{"formula": "C2H5Cl", "sg": "P2_1/c", "xc": "r2SCAN+rVV10", "valence-band hole effective mass at an angle of 3° to a [m_e]": 2.1, "valence-band hole effective mass at an angle of 3° to the reciprocal axis c* [m_e]": 8.2, "mh* (∥ b) [m_e]": 10}
{"formula": "Y2Ni3CuP4", "sg": "P-4m2", "xc": "DFT (r2SCAN)", "Vzz at the Y nucleus [×10²¹ V/m²]": -0.65, "asymmetry parameter of the electric field gradient at Y": 0.62, "Vzz at the Cu nucleus [×10²¹ V/m²]": 0.47, "asymmetry parameter of the electric field gradient at Cu": 0.00, "abs(CQ) for Cu [MHz]": 2.49, "frequency of the uppermost Cu NQR line [MHz]": 1.24}